DFT results

r2SCAN+rVV10 run on C2H6/H:4H-SiC(0001), with each top-layer Si bonded to a single H, molecularly adsorbed at 1.02 per nm² (remark: not checked against measurements) finished: energy of adsorption, negative when adsorption is favorable = -0.14 eV
r2SCAN-D4//ωB97X-D3(BJ) run on dissociative electron ionisation of isolated Al(SH) (products: Al, SH⁺, 2 e⁻) (remark: not checked against measurements) finished: thermochemical reaction threshold ΔE(0 K) = 14.18 eV
PBEsol ΔSCF on r2SCAN+rVV10 geometries run on clean (0001)-oriented α-Al2O3 surface, C atom (bonded to H and 2 C, and to Al of the surface; one of 2 alike) of intact adsorbed MgCp2, surface coverage 0.73 nm⁻² (remark: not checked against measurements; partly dissociated, with a bond stretched by over 18%) finished: chemical shift of the C 1s binding energy against C with H, 2 C and Mg neighbours in magnesocene vapour = -0.93 eV
harmonic transition-state theory on rev-vdW-DF2 run on reaction Ti(CH3CH(CH3)O)3(CH3C(CH3)O)* → Ti(CH3CH(CH3)O)3* + CH3C(CH3)O* on Si-terminated C54-TiSi2(111) (remark: this method missed its lab check on barriers) finished: log10 k_f(200 °C) in s⁻¹ = 5.3, log10 k_f(300 °C) in s⁻¹ = 6.7, log10 k_f(400 °C) in s⁻¹ = 7.7, log10 of the backward rate constant in site⁻¹ s⁻¹ at 300 °C and unit coverages = 2.5
rev-vdW-DF2 run on 4-atom molybdenum cluster supported on α-cristobalite SiO2(101) with Si-H groups at a coverage of 4.9 nm⁻², most stable configuration found, no reaction with the surface (remark: the same calculation in r2SCAN+rVV10 missed its lab check; rests on an intact structure that is metastable against reacting with the surface; the heaped form may be barely stable, or a saddle) finished: per-atom dissociation energy of the supported cluster into isolated adatoms = 3.03 eV, E_form per atom (vs. bulk metal) = 3.51 eV, E_b/n relative to isolated gas-phase atoms (positive = bound) = 3.25 eV, fragmentation energy into adsorbed clusters of 2 and 2 atoms = 3.42 eV
DFT (LDA) run on polar o-Hf0.5Zr0.5O2 co-doped on the cation sublattice with Lu (12.5%) and Ta (12.5%), unstressed, one Hf12Zr12Lu4Ta4O64 SQS, uniform polarization inversion, polar → tetragonal → reversed polar (remark: not checked against measurements) finished: switching barrier E_b = 52.4 meV per formula unit, energy of the switched state relative to the initial state, with the dopant sites unchanged = -2.1 meV per formula unit, spontaneous polarization P_s (half the switched charge along c) = 56.7 μC/cm²
RPBE run on Si at the coincidence interface of Cu(111) with Ru(0001), one solute atom per 0.72 nm², matched at 13:12 surface cells, rotated by 16.1°, Ru strained by -2.7% and -2.7% (remark: the same calculation in r2SCAN missed its lab check; an idealized interface, with no sites tried inside the Ru; the conductor would break within itself first) finished: ΔW_sep per solute atom (Rice-Wang), solute on the Cu fracture surface, negative for embrittlement = 0.21 eV
HSE06 on r2SCAN+rVV10 geometries run on free-standing (001) slab of polar orthorhombic (Pca21) Hf0.5Zr0.5O2 with 6 cation layers, c as the polar axis, Hf and Zr alternating plane by plane, 26 Å² slab cell carrying 1 added Cl⁻ on its positive face and the same number of added H⁺ on its negative face (remark: not checked against measurements; sensitive to the arrangement of H; the k-mesh can miss a band edge) finished: electron affinity E_vac − E_C (bulk E_C, surface with positive bound polarization charge) = 2.19 eV, E_vac − E_CBM(bulk) at the negative polar face = 1.73 eV
rev-vdW-DF2 run on reaction C2H5* → C2H4* + H* on Al-terminated θ-CuAl2(001) precovered with 4.1 C2H5 per nm², lateral cell area: 1.46 nm² (remark: the surface itself rearranges) finished: d(C–H) at the transition state for the bond being cleaved = 2.00 Å, imaginary frequency of the transition state (magnitude, rigid slab) = 172 cm^-1, net adsorbate charge at the transition state from Bader analysis = -0.77 e, ZPE(TS) − ZPE(reactant state) = -0.15 eV
DFT (r2SCAN) run on non-crystalline InGaZnO4, Zn atom (bonded to 3 O; to 4 O without the defect; 2.61 Å from the defect) at an O vacancy holding one H (charge +1; as H on metal; the missing O was bonded to 2 In and 1 Zn; nearest metals In at 2.0 Å, In at 2.2 Å, Zn at 2.6 Å, Ga at 3.4 Å and Ga at 3.6 Å) (remark: not checked against measurements; a learned potential made the glass; includes a lasting rearrangement of the glass; without the cell's charged background, about 0.2 eV higher per unit of positive charge; with the core hole its sign may differ) finished: initial-state chemical shift of the Zn 1s binding energy from its mean in the defect-free film = 0.49 eV, initial-state zinc 1s core-electron binding energy minus that of the same atom without the defect = 0.91 eV
transition-state theory on rev-vdW-DF2//r2SCAN+rVV10 run on bare molybdenum(110), MoO2Cl2 adsorbed on a full inhibitor layer of ethanol (bound by EtOH → C2H5O* + ½ H2; 5.9 per nm²), less one molecule per cell,, slab cell with a surface area of 1.54 nm² (remark: not checked against measurements; the reference layer relaxed to a lower form; with estimated vibrations) finished: Arrhenius E_des for intact molecular desorption at 400 °C = 3.70 eV, log10 of the rate coefficient for molecular desorption in s⁻¹ at 250 °C = -17.5, log10 of the rate coefficient for molecular desorption in s⁻¹ at 400 °C = -9.5, log10 of the rate coefficient for molecular desorption in s⁻¹ at 550 °C = -4.5
DFT (r2SCAN) run on an extra Cu atom in amorphous MgSiO3, charge 0, mean over cells (remark: a learned potential made the glass) finished: Bader charge on the copper (Cu) atom at the migration transition state = 0.24 e, total magnetic moment at the transition state of migration = 1 Bohr magnetons, distance from Cu to its nearest atom at the transition state of migration = 1.96 Å, transition-state strain energy of the glass matrix for migration = 1.45 eV